DFT results

GaN, Sb_N, charge +2, spin 1, about C1 symmetry, nucleus: N with 4 Ga at 1.90 to 1.98 Å, 3.25 Å from the atom with the most spin, mean of 2 alike
functional: HSE06
remark: the ground state is unsure
net p-electron spin within the atom's projector augmented-wave sphere: 0.067 electrons

InGaZnO4 (P2/m, #10), Ag_Ga, Ga and Zn ordered in rows, charge +1, spin 1/2, about Cs symmetry, nucleus: O with 2 Zn at 1.99 to 2.00 Å, 1 Ga at 2.14 Å and 1 Ag at 2.25 Å, with the most spin
functional: HSE06
net p-electron spin within the atom's projector augmented-wave sphere: 0.526 electrons

low quartz (SiO2), nearest-neighbor V_O–F_O pair, charge 0, spin 1/2, about C1 symmetry, nucleus: O with 2 Si at 1.61 to 1.62 Å, 3.19 Å from the atom with the most spin
functional: HSE06
net p-electron spin within the atom's projector augmented-wave sphere: 0.009 electrons

α-Al2O3 (R-3c, #167), Cu_Al, charge 0, spin 1, about C3 symmetry, nucleus: O with 3 Al at 1.84 to 1.95 Å and 1 Cu at 1.93 Å, 1.93 Å from the atom with the most spin, mean of 3 alike
functional: HSE06
net p-electron spin within the atom's projector augmented-wave sphere: 0.122 electrons